{"compound": "amorphous In-Ga-Zn-O (In:Ga:Zn = 5:1:3)", "system": "In atom (bonded to 5 O; 2.73 Å from the defect) at interstitial H (charge +1; as a hydroxyl; nearest metals In at 2.6 Å, Zn at 2.6 Å, In at 2.6 Å, In at 2.6 Å and In at 2.7 Å)", "method": "r²SCAN", "remark": "not checked against measurements; a learned potential made the glass; without the cell's charged background, about 0.2 eV higher per unit of positive charge; with the core hole its sign may differ", "initial-state chemical shift of the In 1s binding energy from its mean in the defect-free film [eV]": 0.07, "initial-state In 1s core-level binding energy shift relative to the same atom in the defect-free structure [eV]": 0.02}
{"compound": "a-InGaZnO4 at a low density of 5.53 g/cm³", "system": "In atom (bonded to 5 O; 3.76 Å from the defect) at interstitial H (charge -1; as H on metal; nearest metals Ga at 1.5 Å, Ga at 2.5 Å, Zn at 2.8 Å, Ga at 3.3 Å and Ga at 3.4 Å)", "method": "r²SCAN", "remark": "not checked against measurements; a learned potential made the glass; usually not the lowest form at this charge; includes a lasting rearrangement of the glass; without the cell's charged background, about 0.2 eV higher per unit of positive charge; with the core hole its sign may differ", "initial-state chemical shift of the In 1s binding energy from its mean in the defect-free film [eV]": -0.08, "initial-state In 1s core-level binding energy shift relative to the same atom in the defect-free structure [eV]": -0.14}
{"compound": "amorphous In-Ga-Zn-O (In:Ga:Zn = 3:1:1)", "system": "In atom (bonded to 5 O and 1 H; to 6 O without the defect; 1.92 Å from the defect) at interstitial H (charge -1; as H on metal; nearest metals In at 1.9 Å, In at 1.9 Å, Ga at 2.7 Å, Zn at 3.0 Å and Zn at 3.0 Å)", "method": "r²SCAN", "remark": "not checked against measurements; a learned potential made the glass; usually not the lowest form at this charge; includes a lasting rearrangement of the glass; without the cell's charged background, about 0.2 eV higher per unit of positive charge; with the core hole its sign may differ", "initial-state chemical shift of the In 1s binding energy from its mean in the defect-free film [eV]": 0.07, "initial-state In 1s core-level binding energy shift relative to the same atom in the defect-free structure [eV]": 0.05}
{"compound": "amorphous In-Ga-Zn-O (In:Ga:Zn = 4:1:1)", "system": "In atom (bonded to 5 O; 2.63 Å from the defect) at interstitial H (charge +1; as a hydroxyl; nearest metals Zn at 2.5 Å, In at 2.6 Å, Ga at 2.6 Å, In at 2.7 Å and In at 3.0 Å)", "method": "r²SCAN", "remark": "not checked against measurements; a learned potential made the glass; without the cell's charged background, about 0.2 eV higher per unit of positive charge; with the core hole its sign may differ", "initial-state chemical shift of the In 1s binding energy from its mean in the defect-free film [eV]": -0.05, "initial-state In 1s core-level binding energy shift relative to the same atom in the defect-free structure [eV]": -0.01}
{"compound": "amorphous In-Ga-Zn-O (In:Ga:Zn = 10:1:1)", "system": "In atom (bonded to 6 O; to 5 O without the defect; 2.56 Å from the defect) at interstitial H (charge -1; as a hydroxyl; nearest metals In at 2.6 Å, Ga at 2.7 Å, In at 2.7 Å, In at 2.7 Å and In at 2.8 Å)", "method": "r²SCAN", "remark": "not checked against measurements; a learned potential made the glass; it may ionize in a larger cell; metals trap two of the electrons, and in HSE06 such forms are almost never as stable as charge +1; without the cell's charged background, about 0.2 eV higher per unit of positive charge; with the core hole its sign may differ", "initial-state chemical shift of the In 1s binding energy from its mean in the defect-free film [eV]": 0.35, "initial-state In 1s core-level binding energy shift relative to the same atom in the defect-free structure [eV]": 0.22}
{"compound": "amorphous In-Ga-Zn-O (In:Ga:Zn = 4:2:3)", "system": "In atom (bonded to 6 O; 3.25 Å from the defect) at interstitial H (charge +1; as a hydroxyl; nearest metals In at 2.6 Å, In at 2.7 Å, Zn at 2.9 Å, In at 3.2 Å and In at 3.3 Å)", "method": "r²SCAN", "remark": "not checked against measurements; a learned potential made the glass; without the cell's charged background, about 0.2 eV higher per unit of positive charge; with the core hole its sign may differ", "initial-state chemical shift of the In 1s binding energy from its mean in the defect-free film [eV]": 0.17, "initial-state In 1s core-level binding energy shift relative to the same atom in the defect-free structure [eV]": 0.12}
{"compound": "a-In-Ga-O (cation ratio In:Ga = 1:1)", "system": "In atom (bonded to 5 O; 3.99 Å from the defect) at interstitial H (charge -1; as a hydroxyl; nearest metals Ga at 2.3 Å, In at 2.5 Å, In at 2.8 Å, In at 3.1 Å and In at 3.4 Å)", "method": "r²SCAN", "remark": "not checked against measurements; a learned potential made the glass; metals trap two of the electrons, and in HSE06 such forms are almost never as stable as charge +1; includes a lasting rearrangement of the glass; without the cell's charged background, about 0.2 eV higher per unit of positive charge; with the core hole its sign may differ", "initial-state chemical shift of the In 1s binding energy from its mean in the defect-free film [eV]": -0.29, "initial-state In 1s core-level binding energy shift relative to the same atom in the defect-free structure [eV]": 0.20}
{"compound": "amorphous In2O3", "system": "In atom (bonded to 5 O; to 6 O without the defect; 2.70 Å from the defect) at an O vacancy holding two H (charge 0; as two H on metals; the missing O was bonded to 4 In; nearest metals In at 2.1 Å, In at 2.4 Å, In at 2.7 Å, In at 2.8 Å and In at 3.5 Å)", "method": "r²SCAN", "remark": "not checked against measurements; a learned potential made the glass; includes a lasting rearrangement of the glass; with the core hole its sign may differ", "initial-state chemical shift of the In 1s binding energy from its mean in the defect-free film [eV]": 0.09, "initial-state In 1s core-level binding energy shift relative to the same atom in the defect-free structure [eV]": 0.17}
{"compound": "amorphous In-Ga-Zn oxide (In:Ga:Zn = 2:1:2)", "system": "In atom (bonded to 5 O; 3.26 Å from the defect) at an O vacancy (charge +2; the missing O was bonded to 3 In; nearest metals In at 2.5 Å, In at 2.5 Å, In at 2.5 Å, In at 3.3 Å and Zn at 3.4 Å)", "method": "r²SCAN", "remark": "not checked against measurements; a learned potential made the glass; includes a lasting rearrangement of the glass; without the cell's charged background, about 0.2 eV higher per unit of positive charge; with the core hole its sign may differ", "initial-state chemical shift of the In 1s binding energy from its mean in the defect-free film [eV]": 0.01, "initial-state In 1s core-level binding energy shift relative to the same atom in the defect-free structure [eV]": 0.03}
{"compound": "amorphous In-Ga-Zn oxide (In:Ga:Zn = 3:1:2)", "system": "In atom (bonded to 6 O; 3.67 Å from the defect) at an O vacancy holding one H (charge -1; as H on metal; the missing O was bonded to 2 In, 1 Ga and 1 Zn; nearest metals Ga at 1.9 Å, Zn at 1.9 Å, In at 2.1 Å, In at 2.3 Å and In at 3.7 Å)", "method": "r²SCAN", "remark": "not checked against measurements; a learned potential made the glass; metals trap two of the electrons, and in HSE06 such forms are almost never as stable as charge +1; without the cell's charged background, about 0.2 eV higher per unit of positive charge; with the core hole its sign may differ", "initial-state chemical shift of the In 1s binding energy from its mean in the defect-free film [eV]": 0.34, "initial-state In 1s core-level binding energy shift relative to the same atom in the defect-free structure [eV]": 0.17}
{"compound": "amorphous In-Ga-Zn-O (In:Ga:Zn = 3:2:1)", "system": "In atom (bonded to 4 O; to 5 O without the defect; 2.33 Å from the defect) at an O vacancy (charge 0; the missing O was bonded to 2 In and 1 Zn; nearest metals In at 1.6 Å, In at 2.3 Å, Ga at 2.8 Å, Zn at 2.9 Å and Ga at 3.4 Å)", "method": "r²SCAN", "remark": "not checked against measurements; a learned potential made the glass; with the core hole its sign may differ", "initial-state chemical shift of the In 1s binding energy from its mean in the defect-free film [eV]": 0.05, "initial-state In 1s core-level binding energy shift relative to the same atom in the defect-free structure [eV]": 0.45}
{"compound": "amorphous In-Ga-Zn-O (In:Ga:Zn = 2:1:1)", "system": "In atom (bonded to 5 O; to 6 O without the defect; 2.78 Å from the defect) at interstitial H (charge -1; as H on metal; nearest metals In at 1.8 Å, Zn at 2.0 Å, In at 2.8 Å, In at 2.9 Å and Ga at 2.9 Å)", "method": "r²SCAN", "remark": "not checked against measurements; a learned potential made the glass; usually not the lowest form at this charge; without the cell's charged background, about 0.2 eV higher per unit of positive charge; with the core hole its sign may differ", "initial-state chemical shift of the In 1s binding energy from its mean in the defect-free film [eV]": 0.27, "initial-state In 1s core-level binding energy shift relative to the same atom in the defect-free structure [eV]": -0.09}
{"compound": "a-In-Ga-O (cation ratio In:Ga = 3:1)", "system": "In atom (bonded to 5 O; 3.19 Å from the defect) at interstitial H (charge +1; as a hydroxyl; nearest metals In at 2.7 Å, In at 2.8 Å, In at 2.8 Å, Ga at 3.0 Å and In at 3.2 Å)", "method": "r²SCAN", "remark": "not checked against measurements; a learned potential made the glass; includes a lasting rearrangement of the glass; without the cell's charged background, about 0.2 eV higher per unit of positive charge; with the core hole its sign may differ", "initial-state chemical shift of the In 1s binding energy from its mean in the defect-free film [eV]": 0.14, "initial-state In 1s core-level binding energy shift relative to the same atom in the defect-free structure [eV]": -0.01}
{"compound": "amorphous In-Ga-Zn-O (In:Ga:Zn = 5:1:6)", "system": "In atom (bonded to 6 O; to 5 O without the defect; 3.48 Å from the defect) at interstitial H (charge +1; as a hydroxyl; nearest metals Zn at 2.5 Å, In at 2.6 Å, In at 2.7 Å, In at 3.1 Å and Ga at 3.2 Å)", "method": "r²SCAN", "remark": "not checked against measurements; a learned potential made the glass; without the cell's charged background, about 0.2 eV higher per unit of positive charge; with the core hole its sign may differ", "initial-state chemical shift of the In 1s binding energy from its mean in the defect-free film [eV]": 0.22, "initial-state In 1s core-level binding energy shift relative to the same atom in the defect-free structure [eV]": 0.07}
{"compound": "a-In-Zn-O (cation ratio In:Zn = 1:3)", "system": "In atom (bonded to 5 O; to 6 O without the defect; 2.69 Å from the defect) at an O vacancy holding one H (charge +1; as H on metal; the missing O was bonded to 3 In and 1 Zn; nearest metals Zn at 2.0 Å, In at 2.1 Å, In at 2.2 Å, In at 2.7 Å and Zn at 2.8 Å)", "method": "r²SCAN", "remark": "not checked against measurements; a learned potential made the glass; without the cell's charged background, about 0.2 eV higher per unit of positive charge; with the core hole its sign may differ", "initial-state chemical shift of the In 1s binding energy from its mean in the defect-free film [eV]": 0.05, "initial-state In 1s core-level binding energy shift relative to the same atom in the defect-free structure [eV]": -0.01}
{"compound": "amorphous In-Ga-Zn oxide (In:Ga:Zn = 1:3:2)", "system": "In atom (bonded to 5 O; to 6 O without the defect; 2.04 Å from the defect) at an O vacancy (charge 0; the missing O was bonded to 2 In and 1 Ga; nearest metals In at 1.6 Å, Ga at 1.9 Å, In at 2.0 Å, Ga at 3.2 Å and Ga at 3.2 Å)", "method": "r²SCAN", "remark": "not checked against measurements; a learned potential made the glass; with the core hole its sign may differ", "initial-state chemical shift of the In 1s binding energy from its mean in the defect-free film [eV]": 0.71, "initial-state In 1s core-level binding energy shift relative to the same atom in the defect-free structure [eV]": 0.51}
{"compound": "amorphous In-Ga-Zn-O (In:Ga:Zn = 1:4:1)", "system": "In atom (neighbours O at 2.01, 2.03, 2.12, 2.17 and 2.57 Å; nearest metal Ga at 3.05 Å; 2.51 Å from the defect) at an O vacancy (charge +2; the missing O was bonded to 2 In and 1 Ga; nearest metals Ga at 2.2 Å, In at 2.5 Å, In at 2.6 Å, Ga at 3.1 Å and In at 3.4 Å)", "method": "r²SCAN", "remark": "not checked against measurements; a learned potential made the glass; without the cell's charged background, about 0.2 eV higher per unit of positive charge; with the core hole its sign may differ", "initial-state chemical shift of the In 1s binding energy from its mean in the defect-free film [eV]": 0.31, "initial-state In 1s core-level binding energy shift relative to the same atom in the defect-free structure [eV]": 0.73}
{"compound": "amorphous In-Zn oxide (In:Zn = 2:1)", "system": "In atom (bonded to 5 O; 2.70 Å from the defect) at interstitial H (charge +1; as a hydroxyl; nearest metals Zn at 2.7 Å, In at 2.7 Å, In at 2.9 Å, Zn at 3.0 Å and In at 3.2 Å)", "method": "r²SCAN", "remark": "not checked against measurements; a learned potential made the glass; without the cell's charged background, about 0.2 eV higher per unit of positive charge; with the core hole its sign may differ", "initial-state chemical shift of the In 1s binding energy from its mean in the defect-free film [eV]": 0.10, "initial-state In 1s core-level binding energy shift relative to the same atom in the defect-free structure [eV]": 0.21}
{"compound": "amorphous In-Ga-Zn-O (In:Ga:Zn = 1:2:1)", "system": "In atom (bonded to 6 O; 2.58 Å from the defect) at interstitial H (charge -1; as a hydroxyl; nearest metals In at 2.5 Å, In at 2.6 Å, In at 2.6 Å, Ga at 2.9 Å and In at 3.0 Å)", "method": "r²SCAN", "remark": "not checked against measurements; a learned potential made the glass; it may ionize in a larger cell; metals trap two of the electrons, and in HSE06 such forms are almost never as stable as charge +1; includes a lasting rearrangement of the glass; without the cell's charged background, about 0.2 eV higher per unit of positive charge; with the core hole its sign may differ", "initial-state chemical shift of the In 1s binding energy from its mean in the defect-free film [eV]": -0.27, "initial-state In 1s core-level binding energy shift relative to the same atom in the defect-free structure [eV]": -0.01}
{"compound": "a-In-Zn-O (cation ratio In:Zn = 1:1)", "system": "In atom (bonded to 5 O; 2.52 Å from the defect) at interstitial H (charge +1; as a hydroxyl; nearest metals In at 2.5 Å, In at 2.7 Å, In at 2.7 Å, Zn at 2.8 Å and Zn at 2.9 Å)", "method": "r²SCAN", "remark": "not checked against measurements; a learned potential made the glass; includes a lasting rearrangement of the glass; without the cell's charged background, about 0.2 eV higher per unit of positive charge; with the core hole its sign may differ", "initial-state chemical shift of the In 1s binding energy from its mean in the defect-free film [eV]": 0.55, "initial-state In 1s core-level binding energy shift relative to the same atom in the defect-free structure [eV]": 0.22}